{"formula": "Na2B14P2O5N14H2", "sg": "P-1", "xc": "r2SCAN+rVV10", "volumetric mass density [g cm⁻³]": 2.20, "decomposition energy ΔE_d (compound minus competing phases) [meV/atom]": 35, "atomization energy per atom [eV per atom]": 6.23}
{"formula": "Mn3Al", "sg": "I4/mmm", "xc": "r²SCAN", "volumetric mass density [g cm⁻³]": 5.94, "decomposition energy ΔE_d (compound minus competing phases) [meV/atom]": -24, "atomization energy per atom [eV per atom]": 3.51, "DOS at the Fermi level [per eV per atom]": 0.54}
{"formula": "Be5Al13C4N11", "sg": "P3m1", "xc": "r2SCAN+rVV10", "volumetric mass density [g cm⁻³]": 3.11, "decomposition energy ΔE_d (compound minus competing phases) [meV/atom]": 33, "atomization energy per atom [eV per atom]": 5.78}
{"formula": "YInO2", "sg": "P3m1", "case": "no spin", "xc": "r²SCAN", "volumetric mass density [g cm⁻³]": 5.61, "atomization energy per atom [eV per atom]": 5.59, "DOS at the Fermi level [per eV per atom]": 0.105}
{"formula": "cubic Laves phase LuCo2", "sg": "Fd-3m", "xc": "r²SCAN", "volumetric mass density [g cm⁻³]": 11.01, "decomposition energy ΔE_d (compound minus competing phases) [meV/atom]": -18, "atomization energy per atom [eV per atom]": 4.75, "DOS at the Fermi level [per eV per atom]": 1.13}
{"formula": "Ba3AlO4F", "sg": "Pnma", "xc": "r²SCAN", "volumetric mass density [g cm⁻³]": 5.56, "decomposition energy ΔE_d (compound minus competing phases) [meV/atom]": 48, "atomization energy per atom [eV per atom]": 5.68}
{"formula": "Sr2Ag4Nb3O10", "sg": "P-42m", "xc": "r2SCAN+rVV10", "volumetric mass density [g cm⁻³]": 6.27, "atomization energy per atom [eV per atom]": 5.82, "DOS at the Fermi level [per eV per atom]": 0.08}
{"formula": "Rb3KBa4Ti4Nb4O24", "sg": "R3m", "xc": "PBEsol", "volumetric mass density [g cm⁻³]": 5.73, "decomposition energy ΔE_d (compound minus competing phases) [meV/atom]": 20}
{"formula": "Cu3GeSe4", "sg": "I-42m", "xc": "r²SCAN", "volumetric mass density [g cm⁻³]": 5.70, "decomposition energy ΔE_d (compound minus competing phases) [meV/atom]": -15, "atomization energy per atom [eV per atom]": 3.52, "DOS at the Fermi level [per eV per atom]": 0.52}
{"formula": "Th2Ir3Al", "sg": "R-3m", "xc": "r²SCAN", "volumetric mass density [g cm⁻³]": 15.58, "decomposition energy ΔE_d (compound minus competing phases) [meV/atom]": 105, "atomization energy per atom [eV per atom]": 7.11, "DOS at the Fermi level [per eV per atom]": 0.74}
{"formula": "Cs2HgSnSe4", "sg": "I-42m", "xc": "r2SCAN+rVV10", "volumetric mass density [g cm⁻³]": 5.69, "decomposition energy ΔE_d (compound minus competing phases) [meV/atom]": 0, "atomization energy per atom [eV per atom]": 2.97}
{"formula": "NaLiZnGeSe4", "sg": "I-4", "xc": "r2SCAN+rVV10", "volumetric mass density [g cm⁻³]": 4.13, "atomization energy per atom [eV per atom]": 3.28}
{"formula": "LaMoN3", "sg": "R3c", "xc": "r²SCAN", "volumetric mass density [g cm⁻³]": 7.01, "decomposition energy ΔE_d (compound minus competing phases) [meV/atom]": -7, "atomization energy per atom [eV per atom]": 5.88}
{"formula": "Li2RuSi3", "sg": "P63/mmc", "xc": "r²SCAN", "volumetric mass density [g cm⁻³]": 3.90, "decomposition energy ΔE_d (compound minus competing phases) [meV/atom]": 73, "atomization energy per atom [eV per atom]": 4.25, "DOS at the Fermi level [per eV per atom]": 0.57}
{"formula": "hydronium nitrate ((H3O)NO3)", "sg": "R3", "experiment": "(H3O)NO3 (solid, Pna21): density = 1.764 g/cm³ (194 K)", "xc": "r2SCAN+rVV10", "volumetric mass density [g cm⁻³]": 1.92, "decomposition energy ΔE_d (compound minus competing phases) [meV/atom]": 9, "atomization energy per atom [eV per atom]": 3.63}
{"formula": "La2PdO4", "sg": "Cmce", "experiment": "La2PdO4 (I4/mmm): density = 7.177 g/cm³ (powder, X-ray)", "xc": "r²SCAN", "volumetric mass density [g cm⁻³]": 7.05, "atomization energy per atom [eV per atom]": 6.17}
{"formula": "spinel Sn3N4", "sg": "Fd-3m", "experiment": "density = 7.42 g/cm³ (γ, spinel)", "xc": "r²SCAN", "volumetric mass density [g cm⁻³]": 7.42, "decomposition energy ΔE_d (compound minus competing phases) [meV/atom]": 89, "atomization energy per atom [eV per atom]": 4.05}
{"formula": "Ba3LaTi4O12", "sg": "Im-3m", "xc": "r²SCAN", "volumetric mass density [g cm⁻³]": 6.16, "decomposition energy ΔE_d (compound minus competing phases) [meV/atom]": -1, "atomization energy per atom [eV per atom]": 6.60, "DOS at the Fermi level [per eV per atom]": 0.23}
{"formula": "trifluorosulfonium tetrafluoroborate ((SF3)(BF4))", "sg": "P2_13", "xc": "optB86b-vdW", "volumetric mass density [g cm⁻³]": 2.34, "decomposition energy ΔE_d (compound minus competing phases) [meV/atom]": 16}
{"formula": "ZnZrN2", "sg": "Pna2_1", "xc": "r²SCAN", "volumetric mass density [g cm⁻³]": 5.66, "atomization energy per atom [eV per atom]": 5.25}
{"formula": "YBi7Ti6O24", "sg": "P1", "xc": "r²SCAN", "volumetric mass density [g cm⁻³]": 7.58, "decomposition energy ΔE_d (compound minus competing phases) [meV/atom]": 1, "atomization energy per atom [eV per atom]": 5.53}
{"formula": "YNiBeB", "sg": "Cmcm", "xc": "r²SCAN", "volumetric mass density [g cm⁻³]": 5.39, "atomization energy per atom [eV per atom]": 5.03, "DOS at the Fermi level [per eV per atom]": 0.48}
{"formula": "Sr4Ta3VO12", "sg": "Im-3m", "xc": "r²SCAN", "volumetric mass density [g cm⁻³]": 7.32, "decomposition energy ΔE_d (compound minus competing phases) [meV/atom]": 33, "atomization energy per atom [eV per atom]": 6.68, "DOS at the Fermi level [per eV per atom]": 0.12}
{"formula": "tetragonal YOF", "sg": "P4/nmm", "experiment": "YOF (rhombohedral, R-3m): density = 5.23 g/cm³ (powder, X-ray density, X-ray diffraction)", "xc": "r²SCAN", "volumetric mass density [g cm⁻³]": 5.14, "decomposition energy ΔE_d (compound minus competing phases) [meV/atom]": 17, "atomization energy per atom [eV per atom]": 6.81}
{"formula": "Al2B3", "sg": "P-31m", "xc": "r²SCAN", "volumetric mass density [g cm⁻³]": 2.90, "decomposition energy ΔE_d (compound minus competing phases) [meV/atom]": 35, "atomization energy per atom [eV per atom]": 5.17, "DOS at the Fermi level [per eV per atom]": 0.19}
{"formula": "Nb3Si2", "sg": "P4/mbm", "xc": "r²SCAN", "volumetric mass density [g cm⁻³]": 7.01, "decomposition energy ΔE_d (compound minus competing phases) [meV/atom]": 16, "atomization energy per atom [eV per atom]": 6.43, "DOS at the Fermi level [per eV per atom]": 0.66}
{"formula": "Na5Sn2Bi", "sg": "P4/mmm", "xc": "r2SCAN+rVV10", "volumetric mass density [g cm⁻³]": 4.43, "decomposition energy ΔE_d (compound minus competing phases) [meV/atom]": 102, "atomization energy per atom [eV per atom]": 2.18, "DOS at the Fermi level [per eV per atom]": 0.32}
{"formula": "Bi3Te2S2", "sg": "C2/m", "xc": "r2SCAN+rVV10", "volumetric mass density [g cm⁻³]": 6.99, "decomposition energy ΔE_d (compound minus competing phases) [meV/atom]": 146, "atomization energy per atom [eV per atom]": 2.89, "DOS at the Fermi level [per eV per atom]": 0.44}
{"formula": "boron nitride (BN)", "sg": "P6_3/mmc", "experiment": "density = 2.18 g/cm³ (hexagonal (h-BN)), cohesive energy = 6.6 eV per atom (hexagonal)", "xc": "r²SCAN", "volumetric mass density [g cm⁻³]": 2.21, "decomposition energy ΔE_d (compound minus competing phases) [meV/atom]": -1220, "atomization energy per atom [eV per atom]": 6.87}
{"formula": "Ga3AlN4", "sg": "I-42m", "xc": "r²SCAN", "volumetric mass density [g cm⁻³]": 5.45, "decomposition energy ΔE_d (compound minus competing phases) [meV/atom]": 11, "atomization energy per atom [eV per atom]": 4.79}
{"formula": "CuGaSi2N4", "sg": "Pc", "xc": "r2SCAN+rVV10", "volumetric mass density [g cm⁻³]": 5.07, "decomposition energy ΔE_d (compound minus competing phases) [meV/atom]": 80, "atomization energy per atom [eV per atom]": 5.38}
{"formula": "RbBaSb", "sg": "F-43m", "xc": "r²SCAN", "volumetric mass density [g cm⁻³]": 4.26, "decomposition energy ΔE_d (compound minus competing phases) [meV/atom]": 275, "atomization energy per atom [eV per atom]": 2.50}